Computed values

Calculations on NaSm2US6 (R3) with r2SCAN+rVV10 (remark: 4f levels left out) yield a heat of formation with spin-orbit effects included of -1.952 eV/atom.
With DFT-r2SCAN, we obtain for orthorhombic Au1 Pt4 (Immm) a heat of formation with spin-orbit effects included of 0.031 eV/atom.
With r2SCAN+rVV10, we obtain for Laves phase CsBi2 (Fd-3m) a heat of formation with spin-orbit effects included of -0.453 eV/atom.
With DFT-r2SCAN, we obtain for cubic Ba2 Nd1 O6 Pa1 (Fm-3m) (remark: 4f levels left out) a heat of formation with spin-orbit effects included of -3.506 eV/atom.
With DFT-r2SCAN, we obtain for orthorhombic Nd2 S5 U1 (Pnma) (remark: 4f levels left out) a heat of formation with spin-orbit effects included of -2.214 eV/atom.
Calculations on orthorhombic Ba2 Cu3 O7 Yb1 (Pmmm) with DFT-r2SCAN yield a heat of formation with spin-orbit effects included of -1.986 eV/atom and a N(EF) with SOC of 0.20 per eV per atom.
Calculations on tetragonal Ge2 O8 Pa1 Tb1 (I-4m2) with DFT-r2SCAN (remark: 4f levels left out) yield a heat of formation with spin-orbit effects included of -2.908 eV/atom.
Calculations on HoPaSe4 (C2/m) with r2SCAN+rVV10 (remark: 4f levels left out) yield a heat of formation with spin-orbit effects included of -1.774 eV/atom.
Calculations on rhombohedral Np1 Rb3 S8 Tm3 (R-3m) with r2SCAN+rVV10 (remark: 4f levels left out) yield a heat of formation with spin-orbit effects included of -2.109 eV/atom.
With DFT-r2SCAN, we obtain for cubic Au4 Bi1 In1 (F-43m) a heat of formation with spin-orbit effects included of 0.002 eV/atom.
Calculations on monoclinic Pa1 Se4 Sm1 (C2/m) with r2SCAN+rVV10 (remark: 4f levels left out) yield a heat of formation with spin-orbit effects included of -1.766 eV/atom.
With DFT-r2SCAN, we obtain for Li2PmNpO6 (R-3) (remark: 4f levels left out) a heat of formation with spin-orbit effects included of -2.878 eV/atom.